At the DFT (HSE06) level, Ti4O5 in I4/m shows a band gap of the HSE06 run from which G0W0 starts of 1.07 eV.
According to DFT (HSE06), Mg1 O10 V5 in P1, No. 1 has a band gap of the HSE06 run from which G0W0 starts of 1.73 eV.
At the DFT (HSE06) level, cryolite-type Na3CuF6 shows a band gap of the HSE06 run from which G0W0 starts of 4.26 eV.
At the DFT (HSE06) level, post-perovskite Fe2O3 in Cmcm shows a band gap of the HSE06 run from which G0W0 starts of 2.33 eV.
According to DFT (HSE06), Cu1 Fe1 O3 in R-3, No. 148 has a band gap of the HSE06 run from which G0W0 starts of 1.71 eV.
According to DFT (HSE06), B1 Cr1 F5 in C2/c, No. 15 has a band gap of the HSE06 run from which G0W0 starts of 4.16 eV.
At the DFT (HSE06) level, Ni2SiO4 spinel shows a band gap of the HSE06 run from which G0W0 starts of 4.94 eV.
According to DFT (HSE06), V2SiO4 in Fd-3m has a band gap of the HSE06 run from which G0W0 starts of 3.09 eV.
At the DFT (HSE06) level, O4 Sn1 V1 in Cmmm, No. 65 shows a band gap of the HSE06 run from which G0W0 starts of 2.82 eV.
According to DFT (HSE06), Ca2 O3 V1 in P-3m1, No. 164 has a band gap of the HSE06 run from which G0W0 starts of 3.12 eV.